Computed values

With r2SCAN meta-GGA, we obtain for the Ni/diamond(100) interface an interfacial energy σ of 3.01 J m⁻². Calculations on the ErSb/InGaAs₂(001) interface with r2SCAN meta-GGA yield an interfacial energy σ of -0.90 J m⁻². With r2SCAN meta-GGA, we obtain for the PtSn₄/Ge(100) interface an interfacial energy σ of 0.62 J m⁻². Calculations on the NiGe/CdS(000-1) interface with r2SCAN meta-GGA yield an interfacial energy σ of 0.92 J m⁻². Calculations on the PtSn₄/4H-SiC(000-1) interface with r2SCAN meta-GGA yield an interfacial energy σ of 1.62 J m⁻². Calculations on the NiSb₂/Si(111) interface with r2SCAN meta-GGA yield an interfacial energy σ of 0.40 J m⁻². With r2SCAN meta-GGA, we obtain for the Zr₃Au/Cd₂SeTe(110) interface an interfacial energy σ of -0.16 J m⁻². With r2SCAN meta-GGA, we obtain for AuGa on Ga2AsSb(110) an interfacial energy σ of 0.59 J m⁻². Calculations on Ni2Si on Si(110), with segregated C with r2SCAN meta-GGA yield an interfacial energy σ of 1.23 J m⁻². Calculations on the Nb₃Ga/Ga₂AsSb(110) interface with r2SCAN meta-GGA yield an interfacial energy σ of 0.59 J m⁻². Calculations on Hf2Ni on β-Ga2O3(-201) with r2SCAN meta-GGA yield an interfacial energy σ of -4.67 J m⁻². With r2SCAN meta-GGA, we obtain for the ErAs/AlAs(001) interface an interfacial energy σ of 1.00 J m⁻². With r2SCAN meta-GGA, we obtain for the EuSi₂/Si(100) interface, with Te segregation an interfacial energy σ of 1.06 J m⁻². With r2SCAN meta-GGA, we obtain for the ErH₂/α-Ga₂O₃(0001) interface an interfacial energy σ of -4.05 J m⁻². Calculations on RhSn2 on ZnO(10-10) with r2SCAN meta-GGA yield an interfacial energy σ of 1.02 J m⁻². With r2SCAN meta-GGA, we obtain for the Nb₅Si₃/Si(100) interface, with B segregation an interfacial energy σ of 1.47 J m⁻². With r2SCAN meta-GGA, we obtain for the Gd/AlGaSb₂(001) interface an interfacial energy σ of -2.37 J m⁻². With r2SCAN meta-GGA, we obtain for Ba on CdS(10-10) an interfacial energy σ of -5.06 J m⁻². Calculations on the Ta₃Sn/4H-SiC(000-1) interface with r2SCAN meta-GGA yield an interfacial energy σ of 1.51 J m⁻². Calculations on the Nb₃Ge/c-BN(001) interface with r2SCAN meta-GGA yield an interfacial energy σ of 3.14 J m⁻². Calculations on the Y₂C/3C-SiC(110) interface with r2SCAN meta-GGA yield an interfacial energy σ of 1.19 J m⁻². Calculations on the WGe₂/AlN(000-1) interface with r2SCAN meta-GGA yield an interfacial energy σ of 2.33 J m⁻². Calculations on the Hf₃Si₂/Si(100) interface, with Pd segregation with r2SCAN meta-GGA yield an interfacial energy σ of 0.74 J m⁻². Calculations on the PdGa₅/Si(110) interface with r2SCAN meta-GGA yield an interfacial energy σ of 0.57 J m⁻².